We ran r2SCAN on BaHf<sub>15</sub>O<sub>31</sub> in P1 and found that its minimum Hf–O interatomic distance is 1.96 angstrom and its minimum Ba–O interatomic distance is 2.46 angstrom.
We ran r²SCAN+rVV10 on barium disulfide in I4/mcm and found that its d<sub>NN</sub>(S–S) is 2.11 angstrom and its minimum Ba–S interatomic distance is 3.25 angstrom.
We ran r²SCAN+rVV10 on HgCdRe<sub>2</sub>O<sub>8</sub> in C2/m and found that its minimum Re–O interatomic distance is 1.70 angstrom, its minimum Cd–O interatomic distance is 2.25 angstrom and its minimum Hg–O interatomic distance is 3.44 angstrom.
We ran r2SCAN on ScPdPtZn in I-4m2 and found that its minimum Pd–Zn interatomic distance is 2.76 angstrom, its minimum Sc–Pd interatomic distance is 2.76 angstrom and its minimum Sc–Pt interatomic distance is 2.76 angstrom.
When CmS<sub>2</sub>Br<sub>2</sub> in C2/m is calculated with r²SCAN+rVV10, the d<sub>NN</sub>(S–S) is 1.99 angstrom and the d<sub>NN</sub>(Cm–Br) is 2.83 angstrom.
We ran r2SCAN on NaNdGa<sub>4</sub>S<sub>8</sub> in Fddd and found that its minimum Ga–S interatomic distance is 2.25 angstrom, its minimum Nd–S interatomic distance is 2.98 angstrom and its minimum Na–S interatomic distance is 3.05 angstrom.
We ran r2SCAN on Rb2Ni2US4 in C2/m and found that its minimum Ni–S interatomic distance is 2.29 angstrom, its minimum U–S interatomic distance is 2.69 angstrom and its minimum Rb–S interatomic distance is 3.31 angstrom.
When Sc5Ag in P4/mmm is calculated with r2SCAN, the minimum Sc–Ag interatomic distance is 2.97 angstrom and the d<sub>NN</sub>(Sc–Sc) is 3.21 angstrom.
When HfZrMoPt in F-43m is calculated with r2SCAN, the minimum Hf–Mo interatomic distance is 2.86 angstrom and the minimum Zr–Pt interatomic distance is 2.86 angstrom.
We ran r2SCAN on TiTaNb2C4 in P2/m and found that its minimum Ti–C interatomic distance is 2.20 angstrom, its minimum Ta–C interatomic distance is 2.21 angstrom and its minimum Nb–C interatomic distance is 2.23 angstrom.
When CrMnFeGa in I-4m2 is calculated with r2SCAN, the minimum Cr–Fe interatomic distance is 2.65 angstrom, the minimum Cr–Mn interatomic distance is 2.65 angstrom and the minimum Mn–Ga interatomic distance is 2.65 angstrom.
We ran r²SCAN+rVV10 on TaRhSe<sub>4</sub> in Pmn2<sub>1</sub> and found that its minimum Ta–Se interatomic distance is 2.44 angstrom and its minimum Rh–Se interatomic distance is 2.48 angstrom.